| Compound | Space group | System | Method | Result |
|---|---|---|---|---|
| In6P3As2Sb | #1 | neutral point defect Sb(P) (site 3 of 3), 36-atom cell, μi = μi(pure element) | SevenNet-0 (machine-learned potential) | formation energy 0.3 eV |
| Co-Cu-Al compound CoCu2Al2 | #107 | point defect Mn(Co), site fraction 1/5 | r2SCAN meta-GGA | N(E) within ~0.4 eV of EF 0.390 states/eV per atom; spin polarisation of the electronic states near the Fermi level -21.42 %; net spin magnetic moment per cell 7.001 μB; largest on-site spin moment 3.531 μB |